Simulation summary

Ca2Fe2Si5O14(OH) (P-1) by r2SCAN+U -> B0 101 GPa